Simulation summary

Q: What does rSCAN give for YLuSi2O7 (space group C2, no. 5)?
A: The computed VBM–CBM gap is 5.34 eV.

Task: estimate the DFT (LDA) result for Al2NP (space group P3m1, no. 156).
Answer: E_f -0.83 eV per atom

Task: estimate the PBE+D3(BJ) result for HgCuBr2 (space group P-4m2) (remark: without LO-TO splitting).
Answer: ω_max(Γ) 144 cm^-1

Q: What does DFT-PBEsol give for MgLiBi (space group F-43m) (remark: doubtful)?
A: The average electron speed at the Fermi level is 6.552 10⁵ m/s.

Experiment gives GaSb (F-43m) a band gap of 0.68 eV (sphalerite, 298 K).
Task: estimate the GW (G0W0 from PBE) result for gallium(III) antimonide.
Answer: computed VBM–CBM gap 1.00 eV

Q: What does DFT-PBE give for Cu2ZnO3 (space group Immm, no. 71)?
A: The V/N is 9.8 Å³ per atom.

Q: What does rigid-ion Morse (force field) give for Sr2MgGe2O7 melilite (-0.5% uniaxial strain along [001])?
A: The V/N is 15.7 Å³ per atom.

Q: What does rev-vdW-DF2 give for Zn4SeTe3 (space group P4mm, no. 99)?
A: The V/N is 26.1 Å³ per atom.